{"formula": "Fd-3m YPt2(111) on C2/m ZnV2O6(10-1)", "xc": "r²SCAN+rVV10", "shortest distance across [Å]": 2.12, "interface dipole [eV]": -1.75}
{"formula": "AlInAs₂(112) [zincblende (110)] on top of InGaAs₂(100) [zincblende (110)], fit 4", "xc": "r²SCAN+rVV10", "work of separation [J/m²]": 1.59, "shortest distance across [Å]": 2.46, "interface dipole [eV]": -0.12}